ZrSnS4 [P21/m, #11], isolated sheet, 2 layers thick by r2SCAN+rVV10 -> ionization energy 6.94 eV
TaO2I [Cmcm, #63], isolated sheet, 1 ML by LDA -> ionization energy 5.71 eV
Si3Ge2Sn [I-4m2, #119], (100) facet, 6.0 Å slab, dangling bonds saturated with H by PBEsol -> ionization energy 4.42 eV
CdSiN2 [I-42d, #122], (110) facet, 6.7-Å-thick slab by HSE06 -> ionization energy 6.06 eV
Sn3Ge4 [C2/m], (100) surface, 14.1 Å film, hydrogen-capped by HISS (remark: doubtful: this k-mesh is coarse for a metal) -> ionization energy 4.74 eV
NaCdSbS3 [C2/c, #15], (001) facet, 16.5-Å-thick slab by LAK -> ionization energy 5.14 eV
Mg2Al2Se5 [P-3m1, #164], isolated sheet, 1 ML by PBEsol -> ionization energy 4.76 eV
LiHoSe2 [R-3m, #166], (11-20) facet, 4.0-Å-thick slab by PBEsol -> ionization energy 5.28 eV
ReOF2, isolated sheet by HSE06 (remark: doubtful: the k-points may have missed a band edge, or a crossing of bands) -> ionization energy 7.39 eV
Li2CaAg2As2 [R-3m, #166], (10-11) facet, 11.2-Å-thick slab by SCAN+rVV10 -> ionization energy 3.71 eV
HfGeO4 [I41/amd, #141], (110) facet, 11.8-Å-thick slab by HSE12s -> ionization energy 9.27 eV
SrPtO3 [R-3, #148], (11-20) facet, 11.1-Å-thick slab by HSEsol+SOC -> ionization energy 5.54 eV
Mg2MnCl6, neutral Mg-on-Cl antisite (next to 2 Mg and 1 Mn) in a sheet, 27-atom cell by r2SCAN+rVV10 (remark: doubtful) -> ionization energy 4.30 eV
ZrTiO4 [P2/c, #13], (010) facet, 15.4-Å-thick slab by PBEsol -> ionization energy 7.94 eV
In8TeS2Se5 [Pm, #6], isolated sheet, 1 ML by HISS (remark: doubtful) -> ionization energy 6.61 eV
AgZnGaTe3 [Cm, #8], (010) facet, 4.3-Å-thick slab by mTASK -> ionization energy 5.22 eV
CuIn2Se3Cl [Cm, #8], (010) facet, 8.2-Å-thick slab by PBEsol -> ionization energy 5.01 eV
YGaSe2 [R-3m, #166], (11-20) facet, 10.1-Å-thick slab by BEEF-vdW -> ionization energy 4.26 eV
Mg2Cd3Se3Te2 [R3m, #160], (11-20) facet, 4.4-Å-thick slab by HISS -> ionization energy 6.61 eV
Be2HgZnTe4 [P3m1, #156], (11-20) facet, 6.3-Å-thick slab by r2SCAN -> ionization energy 5.65 eV
BaSr3S4 [P4/mmm, #123], (110) facet, 15.2-Å-thick slab by PBEsol+D3(BJ) -> ionization energy 4.05 eV
ZrBrCl, neutral Zr vacancy in a sheet, 36-atom cell by r2SCAN -> ionization energy 4.86 eV
Y2Zr2O7 [C2/m, #12], (010) facet, 4.7-Å-thick slab by r2SCAN -> ionization energy 5.36 eV
InGaTe3 [P21/c, #14], (010) facet, 8.1-Å-thick slab by MS2 -> ionization energy 5.53 eV